{"compound": "CaNi2SiAs", "space_group": "I4mm, No. 107", "system": "neutral Ni vacancy, calculated in a cell of 25 atoms", "method": "r2SCAN meta-GGA", "near-Fermi-level density of states (DOS, window half-width ≈ 0.4 eV) [states/eV per atom]": 0.574}